DFT results

Calculations on CaLa₂MgN [P4/mmm, No. 123] with r2SCAN+rVV10 yield a mean atoms-in-molecules (AIM) basin volume for Ca of 16.1 Å3, a mean atoms-in-molecules (AIM) basin volume for La of 29.7 Å3, a mean atoms-in-molecules (AIM) basin volume for Mg of 40.5 Å3 and a mean atoms-in-molecules (AIM) basin volume for N of 17.5 Å3.

With r2SCAN+U, we obtain for BaCrF₄ [I4/mcm, No. 140] an electron density-of-states effective mass of 0.45 m_e, a 300 K effective density of conduction-band states N_C of 7.7e+18 cm⁻³, an energy separation to the next conduction band of the same spin of 1.70 eV, a spin splitting between the conduction band edges of 0.22 eV, a m_h* of 21 m_e and a hole density-of-states effective mass of 17 m_e.

With r²SCAN, we obtain for Sc₅Cu₄Ga [P4/mmm, No. 123] an unscreened intraband plasma energy of 4.51 eV, a minimum Drude plasma frequency over polarization directions of 3.77 eV, a lowest volume plasmon energy E_p of 13.27 eV, a plasmonic quality factor −ε_1/ε_2 at 633 nm of 0.16, a fraction of incident sunlight absorbed by an opaque specimen of 45 % and a luminous transmittance of a 10 nm thick film of 40 %.

Calculations on La2Ni3ZnAs4 [P-4m2] with r²SCAN yield a calculated density of 7.70 g/cm^3.

With r²SCAN, we obtain for BaSr₃Ag₂ [C2/m, No. 12] an electric field gradient (EFG) V_zz at barium nuclei of -3.03 ×10²¹ V/m², a barium electric field gradient (EFG) asymmetry parameter of 0.72, an absolute value of eQV_zz/h at the barium nucleus of 17.3 MHz and a highest Ba NQR frequency of 9.35 MHz.

With r2SCAN+rVV10 shifted to the HSE06 gap, we obtain for AcS₂ [P2₁/c, No. 14] a n(0) of 2.55, a high-frequency dielectric constant ε_∞ of 6.52, a 589 nm refractive index of 2.73, a Δn (long-wavelength limit) of 0.255, a Δn at 589 nm of 0.378 and an absorption threshold for vertical transitions at α = 1 μm⁻¹ of 3.05 eV.

Calculations on NdPtSi [I4₁md, No. 109] with r²SCAN yield a Nd 5d orbital occupancy per atom of 2.1, a normalized first moment of the occupied Nd 5d projected density of states about E_F of -2.64 eV, a Pt 5d orbital occupancy per atom of 9.0, a normalized first moment of the occupied Pt 5d projected density of states about E_F of -3.87 eV, a Si 3p orbital occupancy per atom of 3.0 and a normalized first moment of the occupied Si 3p projected density of states about E_F of -2.96 eV.

With r²SCAN, we obtain for SrMgAl₂Sn [Imm2, No. 44] an imaginary dielectric function ε_2 (interband only) at 0.5 eV of 38, an imaginary dielectric function ε_2 (interband only) at 0.75 eV of 20, an imaginary dielectric function ε_2 (interband only) at 1 eV of 16, an imaginary dielectric function ε_2 (interband only) at 1.25 eV of 19, an imaginary dielectric function ε_2 (interband only) at 1.5 eV of 21 and an imaginary dielectric function ε_2 (interband only) at 2 eV of 26.

Calculations on Cu2Se [P4212] with r²SCAN yield an average net Bader charge per Cu atom of 0.26 e and an average net Bader charge per Se atom of -0.51 e.

Calculations on Nb₁₄MoGa [P4/mmm, No. 123] with r²SCAN yield a density of states at the Fermi level of 1.15 per eV per atom.

Calculations on MnFeP₂ [Pmc2₁, No. 26] with r²SCAN yield a plasma frequency of 1.95 eV, a Fermi-surface rms average of v_F of 2.29 ×10⁵ m/s, a ρλ of 32.2 ×10⁻¹⁶ Ω m², a lowest Drude plasma frequency of 1.52 eV, a ħω_p (max) of 2.20 eV and a ρλ along the most favorable axis of 26.0 ×10⁻¹⁶ Ω m².

Calculations on CsKC₂ [Pnma, No. 62] with r²SCAN yield an elastic tensor component C11 of 28.4 GPa, an elastic tensor component C12 of 13.4 GPa, an elastic tensor component C13 of 12.6 GPa, an elastic tensor component C22 of 37.1 GPa, an elastic tensor component C23 of 17.9 GPa and an elastic tensor component C33 of 27.1 GPa.

With r²SCAN, we obtain for α-Sm2S3 [Pnma] (remark: 4f levels left out) a band-gap shift per unit pressure of -30.3 meV/GPa, a calculated band gap volume deformation potential of 2.51 eV, a calculated dE_g^dir/d ln V of 2.53 eV and a bulk modulus of 82.7 GPa.

Calculations on C₁₁H₆Cl₂FN [P1̄, No. 2] with r2SCAN+rVV10 yield a distance to the convex hull of 305 meV/atom, a crystal binding energy relative to isolated atoms of 5.22 eV atom⁻¹ and a calculated density of 1.70 g/cm^3.

Calculations on CaAgInF₆ [P4₂nm, No. 102] with r²SCAN yield a valence-band separation E_v1 − E_v2 of 0.00 eV.

Calculations on AgRhBr₄ [C2/m, No. 12] with HSE06 yield a calculated direct gap E_g^dir of 1.98 eV and a calculated band gap with SOC of 1.37 eV.